Calculated properties

formula, symmetry, system, theory, remark, structural energy difference relative to the P21/c form [meV atom⁻¹]
WO3, P4/nmm, -, DFT-PBE, doubtful: it includes the strain energy of another functional's geometry, 6.26
NaSb, P63/mmc, started as NiAs type, r²SCAN+D4, doubtful: it includes the strain energy of another functional's geometry, 558.0
technetium dioxide, Fm-3m, -, MACE-MPA-0 (machine-learned potential), -, 304.0
bismuth oxide, P-421c, -, PBE+D3(BJ), doubtful: it includes the strain energy of another functional's geometry, 60.75
anatase HfO2, I41/amd, -, DFT-r2SCAN, doubtful: it includes the strain energy of another functional's geometry, 32.64
hafnium diselenide, P63/mmc, -, LAK, doubtful: it includes the strain energy of another functional's geometry, 15.62
TiVO4 (titanium vanadium oxide), Imm2, -, PET-OMat-S (machine-learned potential), -, 5.45
CuCl2, Fm-3m, -, DFT (LDA), doubtful: the reference from which the result counts may be unsound, 339.2
Sr2CaWO6, Fm-3m, -, PW91, doubtful: it includes the strain energy of another functional's geometry, 72.28
magnesium metasilicate, Pnma, -, DFT (LDA), doubtful: it includes the strain energy of another functional's geometry, 95.75
zirconium diselenide, Pca21, -, MACE-MPA-0 (machine-learned potential), -, 43.05
molybdenum trioxide, Cmcm, -, rev-vdW-DF2, -, 45.75
zirconium disulfide, I41/amd, -, GFN1-xTB (tight binding), doubtful: it relaxed to a cell whose proportions differ from the given one's by over 8%, 33.47
cubic zirconia, Fm-3m, -, rigid-ion Morse (force field), -, 12.64
zinc germanium nitride, P3m1, -, PET-OMat-S (machine-learned potential), -, 112.7
trigonal Se, P3121, -, DFT-r2SCAN, doubtful: it includes the strain energy of another functional's geometry, -0.38
HfVO4 (hafnium vanadium oxide), Pmn21, -, LAK, doubtful: it includes the strain energy of another functional's geometry, -6.81
LiMoP2O8, P3, -, DFT-PBEsol, doubtful: it includes the strain energy of another functional's geometry, 33.29
calcium orthogermanate, P-3m1, -, LAK, doubtful: it includes the strain energy of another functional's geometry, 162.2
TiO2-II, Pbcn, -, LAK, doubtful: it includes the strain energy of another functional's geometry, -56.00
ordered Hf0.5Zr0.5O2, I41/a, -, DFT-PBE, doubtful: it includes the strain energy of another functional's geometry, 15.33
α-HMnO2, -, started as Pmc21, MACE-MPA-0 (machine-learned potential), not the ground state, -1.54